DFT results

Q: What does the study of a defect (r²SCAN, against HSE06's band edges, with one trapped carrier's self-interaction removed) give for Na vacancy in NaAlHfO4 (space group Pnma)?
A: The E_f(defect) at E_F = (E_V + E_C)/2 for the most favorable chemical potentials is 0.41 eV.

Task: estimate the the study of a defect (r²SCAN+rVV10, against HSE06's band edges, with one trapped carrier's self-interaction removed) result for Si on P's site in PbSnP4N8 (space group Cm).
Answer: E_f(defect) at E_F = (E_V + E_C)/2 for the most favorable chemical potentials 0.85 eV

Task: estimate the the study of a defect (r²SCAN+rVV10, against HSE06's band edges) result for H_{i} in α-GeSe (space group Pnma).
Answer: E_f(defect) at E_F = (E_V + E_C)/2 for the most favorable chemical potentials 1.38 eV

Task: estimate the the study of a defect (r²SCAN+rVV10, against HSE06's band edges, with one trapped carrier's self-interaction removed) result for P_{S} in Be2ZnSeS2 (space group Cmc2_1).
Answer: E_f(defect) at E_F = (E_V + E_C)/2 for the most favorable chemical potentials 0.24 eV

Task: estimate the the study of a defect (r²SCAN, against HSE06's band edges) result for Cr on Sc's site in AuScO2 (space group R-3m).
Answer: E_f(defect) at E_F = (E_V + E_C)/2 for the most favorable chemical potentials 0.56 eV

Q: What does the study of a defect (r²SCAN, against HSE06's band edges) give for H_{i} in kesterite-type ZnCu2SiTe4?
A: The E_f(defect) at E_F = (E_V + E_C)/2 for the most favorable chemical potentials is 1.60 eV.

Task: estimate the the study of a defect (r²SCAN, against HSE06's band edges, with one trapped carrier's self-interaction removed) result for K_{Ba} in GaBa2SbO6 (space group Fm-3m).
Answer: E_f(defect) at E_F = (E_V + E_C)/2 for the most favorable chemical potentials 1.65 eV

Task: estimate the the study of a defect (r²SCAN, against HSE06's band edges) result for P on S's site in Zn2Ga2S5 (space group C2).
Answer: E_f(defect) at E_F = (E_V + E_C)/2 for the most favorable chemical potentials 1.16 eV

Task: estimate the the study of a defect (r²SCAN, against HSE06's band edges) result for interstitial H in ZnS2 (space group Pnnm).
Answer: E_f(defect) at E_F = (E_V + E_C)/2 for the most favorable chemical potentials 1.26 eV

Task: estimate the the study of a defect (r²SCAN+rVV10, against HSE06's band edges) result for K on Ba's site in Na2LiBa4AgTe4F4 (space group P-4m2).
Answer: E_f(defect) at E_F = (E_V + E_C)/2 for the most favorable chemical potentials -0.44 eV

Task: estimate the the study of a defect (r²SCAN, against HSE06's band edges, with one trapped carrier's self-interaction removed) result for H_{i} in WBa2O5 (space group Pnma).
Answer: E_f(defect) at E_F = (E_V + E_C)/2 for the most favorable chemical potentials -0.03 eV

Q: What does the study of a defect (r²SCAN+rVV10, against HSE06's band edges) give for P on S's site in LiMgCdAlS4 (space group Pc)?
A: The E_f(defect) at E_F = (E_V + E_C)/2 for the most favorable chemical potentials is 1.70 eV.

Task: estimate the the study of a defect (r²SCAN, against HSE06's band edges) result for H_{i} in Zr3AcBa2AsO8 (space group P4mm).
Answer: E_f(defect) at E_F = (E_V + E_C)/2 for the most favorable chemical potentials 0.56 eV

Q: What does the study of a defect (r²SCAN+rVV10, against HSE06's band edges) give for P_{S} in GaCuAgBS4 (space group I-4)?
A: The E_f(defect) at E_F = (E_V + E_C)/2 for the most favorable chemical potentials is 1.00 eV and the acceptor PL peak energy is 1.55 eV.

Q: What does the study of a defect (r²SCAN+rVV10, against HSE06's band edges) give for H_{i} in ordered CuGa0.75Al0.25Te2 (space group P-4)?
A: The E_f(defect) at E_F = (E_V + E_C)/2 for the most favorable chemical potentials is 1.70 eV.

Q: What does the study of a defect (r²SCAN, against HSE06's band edges) give for P_{S} in PdCs2Si5Se4S8 (space group I4/mcm)?
A: The E_f(defect) at E_F = (E_V + E_C)/2 for the most favorable chemical potentials is 1.97 eV and the acceptor PL peak energy is 1.39 eV.

Task: estimate the the study of a defect (r²SCAN+rVV10, against HSE06's band edges, with one trapped carrier's self-interaction removed) result for N on O's site in HfSnO3 (space group R-3).
Answer: E_f(defect) at E_F = (E_V + E_C)/2 for the most favorable chemical potentials 1.44 eV

Task: estimate the the study of a defect (r²SCAN+rVV10, against HSE06's band edges, with one trapped carrier's self-interaction removed) result for Sb_{Te} in BeZn2CdTe4 (space group I-42m).
Answer: E_f(defect) at E_F = (E_V + E_C)/2 for the most favorable chemical potentials 0.21 eV

Task: estimate the the study of a defect (r²SCAN+rVV10, against HSE06's band edges, with one trapped carrier's self-interaction removed) result for Pb_{Bi} in Bi3SeBr7 (space group P3m1).
Answer: E_f(defect) at E_F = (E_V + E_C)/2 for the most favorable chemical potentials 0.91 eV

Q: What does the study of a defect (r²SCAN, against HSE06's band edges) give for Ni_{Cu} in TaCu3TeS3 (space group R3m)?
A: The E_f(defect) at E_F = (E_V + E_C)/2 for the most favorable chemical potentials is 0.60 eV.

Q: What does the study of a defect (r²SCAN+rVV10, against HSE06's band edges) give for H_{i} in BeCd3Te4 (space group Pmn2_1)?
A: The E_f(defect) at E_F = (E_V + E_C)/2 for the most favorable chemical potentials is 1.79 eV.

Q: What does the study of a defect (r²SCAN+rVV10, against HSE06's band edges) give for H_{i} in SnCuNaTe2 (space group Pnma)?
A: The E_f(defect) at E_F = (E_V + E_C)/2 for the most favorable chemical potentials is 1.44 eV.

Q: What does the study of a defect (r²SCAN, against HSE06's band edges) give for N_{O} in MgB2O4 (space group P2_1)?
A: The E_f(defect) at E_F = (E_V + E_C)/2 for the most favorable chemical potentials is 1.21 eV.

Q: What does the study of a defect (r²SCAN+rVV10, against HSE06's band edges, with one trapped carrier's self-interaction removed) give for Zr on Ta's site in Ta3O7Br (space group Cmcm)?
A: The E_f(defect) at E_F = (E_V + E_C)/2 for the most favorable chemical potentials is 1.68 eV.